Simulation summary

La3Al (I4/mmm), (112) surface; DFT-PBEsol; vacuum work function 3.19 eV
monoclinic NaLa₂SbO₆ (P2₁/c, #14); DFT (r2SCAN); calculated density 6.21 g/cm3; decomposition energy ΔEd (compound minus competing phases) -17 meV per atom; E_coh per atom 5.67 eV/atom
D022 TaPd3 (I4/mmm); DFT (r2SCAN); G 92 GPa; Young's modulus E 245 GPa
orthorhombic Rb₄Tl₂PbHg₈CdS₁₆ (F222, #22); r²SCAN+rVV10; G 12 GPa; Young's modulus E 31 GPa
trigonal Rb₂La₅In₂Te₆ (P-3m1, #164); r²SCAN+rVV10; magnetization M 0.00 μ_B/atom
hexagonal CaInN (P6₃mc, #186); DFT (r2SCAN); ΔEf -0.66 eV/atom
La2HfRuO6 (P21/c), (112) surface; DFT (r2SCAN); surface energy γ 1.46 J m-2
tetragonal La₂Pt₂O₅ (P4₂/m, #84); DFT (r2SCAN); G 58 GPa; Young's modulus E 155 GPa
monoclinic Ra₃SnSi₃Se (Cc, #9); hybrid DFT (HSE06); calculated min. direct gap 1.26 eV; calculated band gap with SOC 1.26 eV
monoclinic W₃Te₂Se₄ (C2/m, #12); r²SCAN+rVV10; B0 45 GPa
trigonal Ni₅MnO₆ (P-3m1, #164); r²SCAN+U; B0 203 GPa
tetragonal Na₃NbS₄ (P-42₁c, #114), (001) surface; r²SCAN+rVV10; surface energy γ 0.37 J m-2